First-principles data

formula & symmetry & method & result \\
\hline
Re$_{7}$TaTe$_{8}$Se$_{8}$Cl$_{32}$ & P1 & HSE06+D3 & calculated band gap with spin-orbit coupling 1.24 eV; density 4.72 g/cm³; energy above competing phases 54 meV/atom \\
PdZn$_{38}$O$_{40}$ & P3m1 & HSE06 hybrid DFT & calculated band gap with spin-orbit coupling 2.44 eV; density 5.69 g/cm³; energy above competing phases 28 meV/atom \\
ordered Cs$_{2.25}$K$_{0.75}$B$_{6}$O$_{10}$Br & R3m & PBE0 & calculated band gap with spin-orbit coupling 6.95 eV; density 3.62 g/cm³ \\
Ag$_{2}$Y$_{11}$Lu$_{11}$O$_{36}$ & P1 & HSE06 hybrid DFT & calculated band gap with spin-orbit coupling 1.84 eV \\
InBi$_{8}$Ag$_{7}$Cs$_{16}$Br$_{48}$ & R$\bar{3}$ & HSEsol & calculated band gap with spin-orbit coupling 1.12 eV; density 4.97 g/cm³; energy above competing phases 11 meV/atom \\
Zn8Al8BiAs7S8 & R3m & r2SCANh & calculated band gap with spin-orbit coupling 1.16 eV; density 4.13 g/cm³; energy above competing phases 31 meV/atom \\
NaLa12Sn2VO24 & P1 & HSE06 hybrid DFT & calculated band gap with spin-orbit coupling 3.19 eV \\
Al$_{2}$Zn$_{4}$AgLiO$_{8}$ & P2$_{1}$/c & HSE06 hybrid DFT & calculated band gap with spin-orbit coupling 2.78 eV \\
Hf3Ti12WO32 & P1 & HSE06 hybrid DFT & calculated band gap with spin-orbit coupling 1.52 eV; density 5.87 g/cm³; energy above competing phases 51 meV/atom \\
YAl7N8 & Cm & HSE06 hybrid DFT & calculated band gap with spin-orbit coupling 4.54 eV \\
Cu$_{6}$SbAsS$_{8}$ & P$\bar{4}$2m & HSE06 hybrid DFT & calculated band gap with spin-orbit coupling 0.50 eV \\
AuZn$_{4}$LiSi$_{4}$F$_{30}$ & P$\bar{1}$ & HSE06 hybrid DFT & calculated band gap with spin-orbit coupling 2.68 eV \\